| Formula | Space group | Case | Method | Static dielectric constant ε$_0$ |
|---|---|---|---|---|
| ordered Cd$_{0.75}$Zn$_{0.25}$S | No. 215 | at a pressure of 4.5 GPa | LDA | 9 |